DFT results

We ran hybrid DFT (HSE06) on Sb<sub>Hg</sub> in tetragonal CsLiHgTe<sub>2</sub> [I-4m2, #119] (1-in-5 replacement) and found that its calculated largest E<sub>g</sub> near the Fermi energy is 0.752 eV, its calculated energy separation between the highest filled and lowest empty states is 0.274 eV, its total spin moment per cell is 1 μB and its highest spin magnetic moment among all atomic sites is 0.294 μB.
When tetragonal LaRhPdGa<sub>2</sub>(100) surface [P4/nmm, #129] (d<sub>slab</sub> = 4.3 Å) is calculated with DFT (r2SCAN), the electronic density of states near the Fermi level (within about 0.2 eV) is 0.411 states/eV per atom.
When neutral V<sub>Sb</sub> (site 3 of 3) in tetragonal In<sub>5</sub>AlSb<sub>6</sub> [P-4m2, #115] (24-atom simulation cell, with respect to the elemental phases) is calculated with hybrid DFT (HSE06) (remark: doubtful: it includes the strain energy of another functional's geometry), the E<sub>form</sub> is 2.90 eV.
We ran hybrid DFT (HSE06) on neutral V<sub>Nb</sub> (site 1 of 4) in triclinic Ti<sub>2</sub>Nb<sub>4</sub>CN<sub>5</sub> [P1, #1] (36-atom simulation cell, with respect to the elemental phases) (remark: doubtful: it includes the strain energy of another functional's geometry) and found that its E<sub>form</sub> is 1.41 eV.
We ran hybrid DFT (HSE06) on orthorhombic BaCaCdSb<sub>2</sub>(100) surface [Cmc2<sub>1</sub>, #36] (d<sub>slab</sub> = 9.4 Å) and found that its calculated minimum direct band gap is 1.222 eV.
We ran hybrid DFT (HSE06) on the (001) surface of HfIn2 [I41/amd] (20.1 Å film) and found that its work function Φ is 3.84 eV.
When triclinic Ti<sub>8</sub>FeCo<sub>3</sub>In<sub>4</sub> [P1, #1] is calculated with PET-OMat-S (machine-learned potential), the E<sub>form</sub> is -0.27 eV/atom.
We ran hybrid DFT (HSE06) on Sb<sub>Sn</sub> in monoclinic AgSn<sub>2</sub>Bi [P2<sub>1</sub>/m, #11] (1-in-12 replacement) and found that its electronic density of states near the Fermi level (within about 0.4 eV) is 0.391 states/eV per atom.
When Ni substituting for Cu in SrAuCuSi2 [I-4m2] (1 in 5) is calculated with DFT-PBEsol, the substitutional energy is -0.30 eV.
We ran PET-MAD-S 1.6+D3(BJ) (machine-learned potential) on tetragonal Na<sub>4</sub>InBr<sub>5</sub>(100) surface [I4/m, #87] (d<sub>slab</sub> = 4.8 Å) and found that its specific surface energy is 0.30 J/m^2.
When neutral V<sub>Si</sub> (site 3 of 3) in tetragonal Sr<sub>2</sub>Pt<sub>3</sub>GaSi<sub>4</sub> [P-4m2, #115] (simulation box of 30 atoms) is calculated with DFT (r2SCAN), the electronic density of states near the Fermi level (within about 0.4 eV) is 0.397 states/eV per atom.
When Ga<sub>In</sub> (site 1 of 2) in monoclinic BaIn<sub>2</sub>O<sub>4</sub> [P2<sub>1</sub>/m, #11] (1-in-8 replacement) is calculated with DFT (r2SCAN), the substitutional energy is -0.05 eV.
When neutral V<sub>Zn</sub> (next to 3 S and 1 Se) in monoclinic ordered Cd<sub>0.4</sub>Zn<sub>0.6</sub>S<sub>0.4</sub>Se<sub>0.6</sub> [Cm, #8] (simulation box of 30 atoms) is calculated with AM05 (remark: doubtful: the moment doesn't fit the electron count, so bands are partly filled on this k-mesh), the total spin moment per cell is 0.625 μB and the highest spin magnetic moment among all atomic sites is 0.091 μB.
When Pb<sub>Al</sub> (4-fold site) in tetragonal CaAgAl<sub>6</sub> [P4/mmm, #123] (1-in-24 replacement) is calculated with DFT-PBEsol, the electronic density of states near the Fermi level (within about 0.4 eV) is 0.286 states/eV per atom.
We ran EAM (force field) on Ti3W3Al2 [R32] (remark: without LO-TO splitting) and found that its highest optical phonon frequency at Γ is 361 cm⁻¹.
When MnFeIr4Ga8 [C2/m] is calculated with DFT (r2SCAN), the Poisson's ratio from the Hill-averaged bulk and shear moduli is 0.362, the longitudinal sound speed in the polycrystalline material is 4.548 km/s, the transverse elastic wave velocity in the polycrystal is 2.113 km/s and the Debye temperature from elastic constants is 287.2 K.